DFT results

## SiO₂ in C2/m, substitutional P on the Si site (site 1 of 3), 1 in 12
PBEsol results
total spin magnetic moment of the cell: 1 Bohr magnetons
largest on-site spin moment: 0.121 Bohr magnetons

## RbK2Mn2F7 in I4/mmm, Al substituting for Mn, 1 in 4
r²SCAN+rVV10 results
remark: not the ground state; doubtful: the moment doesn't fit the electron count, so bands are partly filled on this k-mesh
total spin magnetic moment of the cell: 14.59 Bohr magnetons
largest on-site spin moment: 4.370 Bohr magnetons

## 6H-ZnS, substitutional Au on the Zn site (site 1 of 3), 1 in 24
r²SCAN+D3(BJ) results
remark: doubtful: the moment doesn't fit the electron count, so bands are partly filled on this k-mesh
total spin magnetic moment of the cell: 0.775 Bohr magnetons
largest on-site spin moment: 0.197 Bohr magnetons

## In₄GaAl₃N₈ in Pm, neutral In vacancy (site 4 of 4), 32-atom cell
TASK results
total spin magnetic moment of the cell: 3 Bohr magnetons
largest on-site spin moment: 0.566 Bohr magnetons